Simulation summary

- 7-cation-layer free-standing (0001) slab of hexagonal wurtzite AlN (P63mc), 2×2 cell of 33 Å², terminated by 3 OH⁻ (positive face) and 3 H⁺ (negative face), with 1 Al replaced by Ga in the surface cation layer at the positive face: r2SCAN+rVV10 (remark: not checked against measurements) ⟨ECoN⟩ of Ga 3.9, average nearest-neighbor bond length of Ga 1.942 Å, mean QTAIM charge of Ga 1.62 e, mean bond-vector change far from the dopant atoms 0.00 Å